First-principles data

Measurements on MnNi3 (Cu3Au type, ordered, Pm-3m) find an ordered moment of 3.18 μB (for Mn, 298 K, neutron diffraction). Calculations on MnNi3 [P63/mmc] with r²SCAN+rVV10 yield an electronic DOS in a window of about ±0.4 eV centered on the Fermi energy of 0.680 states/eV per atom, a DOS spin polarization near E_F of -44.99 % and a maximum local spin moment of 3.639 Bohr magnetons.
With r²SCAN+SOC, we obtain for the (100) face of HfNbN2 [Pbcm] (12.2 Å thick film) an electron work function of 4.07 eV.